compound & space group & case & method & remark & result \\
\hline
rhombohedral CdAl$_4$As$_4$S & R3m & (0001) in-plane biaxial strain of -0.75% & r²SCAN0 & - & theoretical direct band gap 3.369 eV \\
tetragonal Y-Pd-Li-Ag compound Y$_6$Pd$_2$Li$_3$Ag & I4mm & - & BEEF-vdW & - & theoretical bandgap 0.00 eV \\
monoclinic thallium palladium mercury chloride Tl$_2$PdHgCl$_6$ & C2/m & shear strain of +3% between the [001] and [010] directions & DFT-PBEsol & without LO-TO splitting & highest optical phonon frequency at Γ 352 cm^-1 \\
Fe2Co & P-3m1 & +3% biaxial strain in the (0001) plane & DFT-PBEsol & - & average volume per atom 11.5 Å³ per atom \\
TiIrCuAl6 & P4mm & - & PET-OMat-S (machine-learned potential) & - & average volume per atom 17.7 Å³ per atom \\
cubic Hf-Ir compound HfIr$_7$ & Fm$\bar{3}$m & - & DFT (r2SCAN) & - & e-ph coupling constant 0.425; electron MFP at room temperature 7.924 nm \\
monoclinic K$_3$Na$_3$O$_2$S & Cm & - & DFT (r2SCAN) & - & G$_{Hill}$ 10.26 GPa; Hill Young's modulus E$_H$ 26.56 GPa; max. Γ phonon freq. (computed cell) 370.0 cm^-1; enthalpy of mixing ΔH$_{mix}$ from the P$\bar{3}$1m end members K$_6$O$_2$S and Na$_6$O$_2$S -8.306 meV per atom; Hill-averaged Poisson ratio 0.294; speed of sound (longitudinal, polycrystalline) 4.295 km/s \\
orthorhombic Rb$_2$NaAgTiS$_4$ & C222 & - & HLE17 & - & CBM effective mass 2.37 m₀ \\